crystal & symmetry & case & functional & remark & substitution energy E$_{sub}$ [eV] \\
\hline
Ta$_6$Mo & R-3m, No. 166 & Nb incorporated on the Ta sublattice (NbTa) (next to 3 Mo and 11 Ta), substituted fraction x = 1/24 & DFT-r2SCAN & - & 0.06 \\
rhombohedral Ir$_3$Te$_8$ & - & I incorporated on the Te sublattice (ITe) (4-fold site), substituted fraction x = 1/32 & DFT-PBEsol & - & 0.79 \\
Y$_2$I$_3$ & C2/m, No. 12 & La incorporated on the Y sublattice (LaY) (9-fold site), substituted fraction x = 1/12 & optB86b-vdW & doubtful: it includes the strain energy of another functional's geometry & 0.02 \\
TiTe & Pnma, No. 62 & Cl incorporated on the Te sublattice (ClTe), substituted fraction x = 1/16 & DFT-PBEsol & - & 0.09 \\
NiCN$_2$ & Cmcm, No. 63 & O incorporated on the N sublattice (ON), substituted fraction x = 1/16 & DFT-r2SCAN & doubtful & -0.45 \\
Ba5Cr5O14 & P-3m1 & W substituting for Cr (site 3 of 3), 1 in 5 & DFT-HSE06 & not the ground state; doubtful: it includes the strain energy of another functional's geometry & -0.06 \\
V$_2$CS & R-3m, No. 166 & I incorporated on the S sublattice ($\mathrm{I_{S}}$), substituted fraction x = 1/7 & DFT-r2SCAN & - & 3.27 \\
PbSe$_2$ & I4/mcm, No. 140 & Lu incorporated on the Pb sublattice (LuPb), substituted fraction x = 1/8 & DFT-PBEsol & doubtful & -2.77 \\
AuBa$_{2}$Te$_{2}$F$_{2}$ & P$\bar{4}$m2 & iodine substituting for tellurium, 1 out of 8 & DFT-PBEsol & - & -1.23 \\
Pt2CuAl & Pmmm & Li substituting for Cu, 1 in 8 & DFT-r2SCAN & - & -0.94 \\
Sc4IrZn3 & P4/mmm & Ta substituting for Sc, 1 in 16 & DFT-r2SCAN & - & 1.23 \\
ScCuGa$_2$ & P4/mmm, No. 123 & W incorporated on the Sc sublattice (WSc), substituted fraction x = 1/8 & DFT-HSE06 & doubtful: it includes the strain energy of another functional's geometry & 1.70 \\